{"formula": "SnWN2Se2", "sg": "P4mm", "xc": "DFT-PBEsol", "density of electronic states g(E) within roughly 0.2 eV on either side of the Fermi level [states/eV per atom]": 0.417}